Calculated properties

[DFT (r2SCAN)] La3AlO6 (Cmc21): Debye sound velocity = 3.26 km/s, maximum sound velocity over all directions = 6.37 km/s, slowest speed of sound in any crystal direction = 2.46 km/s, acoustic impedance Z (polycrystal) = 33.1 MRayl, Cahill's glass limit of the phonon thermal conductivity at 300 K = 0.91 W m⁻¹ K⁻¹
[DFT (r2SCAN)] Kurrol's salt (sodium metaphosphate) (P21/c): Debye sound velocity = 3.32 km/s, maximum sound velocity over all directions = 5.64 km/s, slowest speed of sound in any crystal direction = 2.33 km/s, acoustic impedance Z (polycrystal) = 13.8 MRayl, Cahill's glass limit of the phonon thermal conductivity at 300 K = 1.01 W m⁻¹ K⁻¹